monoclinic Sn₂CdHgSe₄ (Pm) | rev-vdW-DF2 (remark: doubtful: two programs disagree under rev-vdW-DF2) | volume: 30.5 A^3/atom
rhombohedral MgScS₂ (R3̄m) | PET-MAD-S 1.6 (machine-learned potential) | volume: 17.7 A^3/atom
SrAu6Ge (R-3m) | PET-MAD-S 1.6 (machine-learned potential) | volume: 22.3 A^3/atom
Hf4PtCu (P2/m) | r²SCAN | volume: 18.9 A^3/atom
ZrNbMn4 (P-3m1) | GGA-PBEsol | volume: 13.2 A^3/atom
monoclinic Ir₄Ni (C2/m) | SevenNet-l3i5 (machine-learned potential) | volume: 14.1 A^3/atom
monoclinic Sr₂Pd₆Ga (C2/m) | HISS | volume: 19.3 A^3/atom
monoclinic LaCoC₂ (Cc) | GGA-PBEsol | volume: 13.1 A^3/atom